DFT results

We ran MACE-MPA-0 (machine-learned potential) on SrSc2NbO6 (Pmc21) and found that its bulk elastic modulus is 151 GPa.
When NiAs-type scandium monotelluride is calculated with MACE-MPA-0 (machine-learned potential) (remark: without LO-TO splitting), the highest phonon wavenumber at q = 0 (without LO–TO splitting) is 181 cm^-1.
When In4GaAlAs6 (P3m1) (+0.8% biaxial strain in the (0001) plane) is calculated with DFT (PBE) (remark: doubtful: the gap is so narrow that the bands may be crossed or inverted), the computed lowest direct bandgap is 0.036 eV.
We ran SevenNet-0 (machine-learned potential) on Au4In7Sb (R3m) and found that its formation energy is -0.22 eV/atom.
When rock-salt TiN (Fm-3m) (-0.75% uniaxial strain along [111]) is calculated with MEAM (force field) (remark: without LO-TO splitting), the highest phonon wavenumber at q = 0 (without LO–TO splitting) is 548 cm^-1.
When Sb4SeTe5 (R-3m) (-2.25% biaxial strain in the (001) plane) is calculated with DFT-LDA, the volume per atom is 29.8 Å3/atom.
We ran DFT (PBE) on Ba2SeI2 (Ibam) (remark: without LO-TO splitting) and found that its highest phonon wavenumber at q = 0 (without LO–TO splitting) is 163 cm^-1.
We ran DFT (PBE) on ZrTi4N5 (C2/m) and found that its density of electronic states g(E) within roughly 0.2 eV on either side of the Fermi level is 0.409 states/eV per atom.
We ran DFT-LDA on SnSi3C2Ge2 (Pmm2) (+2.4% biaxial strain in the (001) plane) and found that its density of electronic states g(E) within roughly 0.2 eV on either side of the Fermi level is 0.218 states/eV per atom.
We ran DFT (PBE) on ScYGaN3 (C2/c) and found that its bulk elastic modulus is 168 GPa.
When TaNb2V2N5 (R3m) (at 2 GPa) is calculated with DFT (PBE), the a is 3.037 Å, the cell parameter along the c axis is 37.29 Å, the mass per unit volume is 9.011 g/cm^3, the average nearest-neighbour interatomic distance is 2.134 Å, the minimum distance from Ta to its nearest neighbors is 2.168 Å and the maximum first-shell Ta–neighbour separation r_max is 2.171 Å.
When ZrHfO4 (P-4m2) (+3.6% uniaxial strain along [110]) is calculated with DFT (PBE), the energy difference ΔE with respect to the unstrained lattice is 17.68 meV atom⁻¹ and the uniaxial tensile stress (negative in compression) is 14.06 GPa.